{"formula": "CH2NH* fragmentation step giving CH2* + NH* on an Al3Sc(111) slab with an Al/Sc mixed termination", "xc": "RPBE//rev-vdW-DF2", "activation energy (Ea) relative to the adsorbed reactant state [eV]": 1.09, "apparent activation energy relative to the gas-phase reactant [eV]": -0.22}
{"formula": "wurtzite AlN with La on 16.7% of the cation sites", "case": "(0001) film at -1% biaxial strain, one quasi-random Al40La8N48 cell", "xc": "r²SCAN+rVV10", "remark": "this method missed its lab check", "electronic dielectric constant in the basal plane": 5.13, "high-frequency dielectric constant parallel to the c axis": 5.27}
{"formula": "a free-standing (111) film of 5 cation layers cut from polar orthorhombic (Pca21) ZrO2", "case": "polar axis c, with 2 × (OH⁻ added on the positive face and H⁺ added on the negative face) per 46 Å² cell", "xc": "PBEsol on r²SCAN+rVV10 geometries", "remark": "not checked against measurements", "energy of the parent bulk crystal relative to the bulk monoclinic (P21/c) phase [meV per cation]": 52.3}
{"formula": "the reaction MoO2Br2* → MoOBr2* + O* on Si-terminated tetragonal MoSi2(112)", "xc": "harmonic transition-state theory on RPBE//rev-vdW-DF2", "log10 of the forward rate constant in s⁻¹ at 200 °C": 8.6, "log10 of the forward rate constant in s⁻¹ at 300 °C": 9.3, "log10 of the forward rate constant in s⁻¹ at 400 °C": 9.8, "log10 of the reverse rate constant in s⁻¹ at 300 °C, per site at unit coverages": 5.3, "log10 of the reactive sticking coefficient at 300 °C": 0.0}